First-principles data

HSE run on HfZrO4 (P21), Be on Zr's site, an ordered alloy finished: r_min(Be–O), charge state q = +3 = 1.64 angstrom, Δr(Be) from the lattice site, q = +3 = 0.88 angstrom, r_min(Be–O), charge state q = +2 = 1.66 angstrom, Δr(Be) from the lattice site, q = +2 = 0.65 angstrom, r_min(Be–O), charge state q = -2 = 1.54 angstrom, Δr(Be) from the lattice site, q = -2 = 1.06 angstrom
HSE run on trigonal FOY, Be substitutional on Y finished: r_min(Be–O), charge state q = +3 = 1.58 angstrom, Δr(Be) from the lattice site, q = +3 = 1.09 angstrom, r_min(Be–O), charge state q = +2 = 1.56 angstrom, Δr(Be) from the lattice site, q = +2 = 1.08 angstrom, r_min(Be–O), charge state q = +1 = 1.59 angstrom, Δr(Be) from the lattice site, q = +1 = 0.80 angstrom